DD-PBE0 on HSE06 geometries run on wurtzite gallium nitride in P6₃mc, #186, nearest-neighbor Sc_Ga–Ca_Ga pair, charge +1, spin 1, about Cs symmetry, nucleus: Ga with 4 N at 1.92 to 1.96 Å, 1.96 Å from the atom with the most spin, mean of 2 alike finished: nuclear quadrupole coupling constant (NQCC) of gallium-69 = 20.6 MHz, site spin magnetisation (Voronoi-cell integration) = -0.007 electrons
r2SCAN on HSE06 geometries run on β-gallium oxide, nearest-neighbor N_O–Cl_O pair, charge +1, spin 1/2, on the O site with 3 Ga at a mean 1.91 Å and the O site with 3 Ga at a mean 1.87 Å, about C1 symmetry, nucleus: Ga with 1 N at 1.93 Å, 4 O at 1.93 to 2.12 Å and 1 Cl at 2.41 Å, 1.93 Å from the atom with the most spin finished: nuclear quadrupole coupling constant (NQCC) of gallium-69 = -29.7 MHz, site spin magnetisation (Voronoi-cell integration) = -0.006 electrons